{"formula": "substrate-free ZrO₂ film 6 cation layers thick, cut parallel to the (001) plane of the tetragonal P42/nmc crystal", "case": "indexed on a 3.6 × 3.6 × 5.2 Å cell, with 1 HF taken up on each face per 26 Å² cell", "xc": "r2SCAN on r2SCAN+rVV10 geometries", "remark": "not checked against measurements; the film left that phase as it relaxed, and what it became depends on the search; the bare film is only metastable", "E_ads per HF on the clean slab (negative if exothermic) [eV]": -2.326}
{"formula": "antipolar Pbca Hf₀.₅Zr₀.₅O₂ (100) slab in vacuum (6 cation layers)", "case": "indexed on a 10.0 × 5.2 × 5.1 Å cell, Hf and Zr in alternate planes, with 2 NH3 taken up on each face per 27 Å² cell", "xc": "r2SCAN+rVV10", "remark": "not checked against measurements; the bare film is only metastable", "E_ads per NH₃ on the clean slab (negative if exothermic) [eV]": -1.415}